Simulation summary

DFT (r2SCAN) predicts that a substitutional manganese impurity at the aluminum site in corundum (Al2O3) (q = -1, spin state 2S = 5) has a Mn self-force constant along the softest principal axis of 11.7 eV/Å², an intermediate principal on-site spring constant k_mid of manganese of 18.9 eV/Å² and an on-site IFC of Mn (stiffest axis) of 18.9 eV/Å².
RPBE predicts that pseudomorphic Pd on bare WC(0001), ending in W (remark: the same calculation in r2SCAN+rVV10 missed its lab check on wetting; this method wrongly makes the bulk metal magnetic) has a formation energy per atom of monolayer 1 relative to the unstrained bulk metal (negative = wetting) of -0.90 eV, a per-atom energy of added monolayer 2 with the unstrained bulk metal as zero of -0.16 eV, a per-atom energy of added monolayer 3 with the unstrained bulk metal as zero of 0.14 eV and a difference in surface energy between the 1 ML-covered and clean substrate, film atoms referenced to the bulk metal of -1.98 J m⁻².
optB88-vdW on rev-vdW-DF2 geometries predicts that an ordered monolayer of the alcohol C12H26O (R-OH → RO* + H*, R = dodecyl, H* on a surface anion) on bare Cu2O(111) (remark: not checked against measurements; a non-stoichiometric surface may be more stable; a small difference, which magnifies errors; at one density or more, not every molecule is bonded to the surface; at one density or more, protons moved, so the layer isn't quite the equation's product; at one density or more, includes a rearrangement of the surface) has a reaction energy per additional molecule as coverage goes from 3.23 to 4.84 nm⁻² (negative if favourable) of -2.2 eV.
PBE0-D3(BJ)//ωB97X-D3(BJ) predicts that the gas-phase dissociative electron attachment e⁻ + ZrCpH → ZrCp⁻ + H (remark: not checked against measurements) has a minimum energy thermochemically required for the reaction at 0 K of 2.38 eV.
hybrid DFT (HSE06) predicts that LaPdSn in Pnma (r2SCAN structure, axes b < a < c) has a Sharvin conductance per unit area through the (001) plane of 0.285 ×10¹⁵ S/m², a Sharvin conductance per unit area through the (100) plane of 0.305 ×10¹⁵ S/m², a Sharvin conductance per unit area through the (010) plane of 0.448 ×10¹⁵ S/m², a Sharvin conductance per unit area through the (110) plane of 0.408 ×10¹⁵ S/m², a Sharvin conductance per unit area through the (101) plane of 0.309 ×10¹⁵ S/m² and a Sharvin conductance per unit area through the (011) plane of 0.421 ×10¹⁵ S/m².
ωB97M-V//ωB97X-D3(BJ) gives the gas-phase dipolar dissociation e⁻ + Mo(C4H6)(CO) → Mo(C4H6)⁻ + CO⁺ + e⁻ (ligand: butadiene) (remark: not checked against measurements; a ground state's spin is unsure) a minimum energy thermochemically required for the reaction at 0 K of 15.56 eV.
PBE0-D3(BJ)//ωB97X-D3(BJ) predicts that gaseous F2 (name: fluorine) has a vertical ionization energy of 15.68 eV and an adiabatic ionization energy of 15.43 eV.
optB88-vdW//rev-vdW-DF2 predicts that O3/Pt(111) (remark: the same calculation in rev-vdW-DF2 missed its lab check) has an adsorption energy (negative values indicate binding) of -1.93 eV and a formation energy referenced to gas-phase H2O and H2 of 6.59 eV.
DFT (r2SCAN) gives the tin–carbon complex (Sn_{Si}–C_{i}) in Si (charge +1, Cs symmetry, atom: the defect's C, with 3 Si as neighbours) a highest local vibrational mode (LVM) frequency with only this atom allowed to move of 901 cm-1, an Einstein wavenumber along the intermediate principal axis (all other atoms fixed) of 688 cm-1 and a single-atom vibrational frequency in the softest direction with all other atoms frozen of 290 cm-1.
hybrid DFT (HSE06) gives hydrogen diffusing interstitially in C in Fd-3m (path: the lowest for long-range travel, charge -1) an activation energy for migration of 2.46 eV.
rev-vdW-DF2 gives IrI3/Ir(111) a zero-point energy change on adsorption (ΔZPE) of 0.02 eV, a q_Bader(ads) of 0.03 e, an adsorption-induced work function change at a coverage of one adsorbate per 1.03 nm² of -0.74 eV and a harmonic ν_max of the adsorbate of 148 cm-1.
HSE06 on r²SCAN geometries gives a Ga atom (bonded to 5 O; 3.58 Å from the defect) at an O vacancy (charge +2; the missing O was bonded to 1 In and 2 Ga; nearest metals Ga at 2.4 Å, In at 2.5 Å, Ga at 2.9 Å, Ga at 2.9 Å and Ga at 3.3 Å) in non-crystalline In–Ga–Zn oxide with [In]:[Ga]:[Zn] = 1:4:1 (remark: such values missed their lab check; a learned potential made the glass) a NQCC C_Q for Ga-71 of -24.4 MHz.